First-principles data

At the DFT (r2SCAN) level, the (010) facet of CsDyZnO3 (No. 63) (remark: 4f levels left out) shows an E_vac − E_VBM of 3.5 eV.